DFT results

- rhombohedral WTaC (R3m, rhombohedral): PBEsol resistivity at 300 K 18.4 μΩ cm
- β-brass (CuZn) (Pm-3m), at 12 GPa: PBEsol resistivity at 300 K 3.3 μΩ cm [measured: CuZn (Pm-3m) at ambient pressure: resistivity 5 μΩ cm]
- orthorhombic Mo3Al (Immm, orthorhombic): PBEsol resistivity at 300 K 27.2 μΩ cm [measured: Mo3Al (Pm-3n): resistivity 45.9 μΩ cm (293 K)]
- tetragonal NbTaMo (I4mm, tetragonal): r2SCAN resistivity at 300 K 11.6 μΩ cm